DFT results

When the band of the rock of CH3 bonded to N (the lower in wavenumber of 2 such; 4 modes per cell) at the reacting site after the step O-H* + Hf(NEtMe)4 → O-Hf(NEtMe)3* + HNEtMe on Q³ α-cristobalite SiO2(101) surface (4.9 SiOH nm⁻²) (lateral cell size 1.6 nm²) is calculated with rev-vdW-DF2 (remark: not checked against measurements; the product may have lower forms), the infrared band strength per cell for out-of-plane polarisation is 22 km/mol.
We ran rev-vdW-DF2//r²SCAN+rVV10 on the etch step (*N)3SiF + HF(g) + H2O(g) → (*N)2SiF2 + *NH + H2O(g) (HF breaking the Si-N back bond, with H2O as the proton's relay) on amorphous Si3N4 with 4.3 NH2 and 4.3 NH per nm² (initial Si site coordination: 1 F at 1.59 Å + 3 N at 1.73/1.76/1.78 Å, A_cell = 1.16 nm²) (remark: r2SCAN+rVV10 missed its lab check on barriers; its edge-sharing tetrahedra may be unusually reactive; one patch of a glass that a learned potential made; one site of one small amorphous model; the surface is metastable, as it has a lower form) and found that its activation energy from the adsorbed state is 1.21 eV and its ETS − E_separated reactants is -0.24 eV.
We ran r²SCAN+rVV10 on SrZrO3 perovskite ((110)-oriented film under 0% biaxial strain, space group P-1) (remark: not checked against measurements) and found that its fractional contribution of oxygen to the valence band edge is 0.95, its normalized projection of the CBM onto Zr atoms is 0.85, its normalized projection of the CBM onto Sr atoms is 0.09 and its normalized projection of the CBM onto O atoms is 0.07.
We ran RPBE + a wind-force scattering model on the jump of one solute Ag atom into a neighboring Ta vacancy in Ta (space group Im-3m) (jump distance 2.86 Å, fractional displacement (0.5, 0.5, 0.5)) (remark: the same calculation in r2SCAN missed its lab check; the calculated sign isn't robust; its sign is often wrong in transition metals) and found that its electron-wind coefficient K = Z*_wind ρ for current along the jump (negative for a push along the electron flow) is 37 μΩ cm.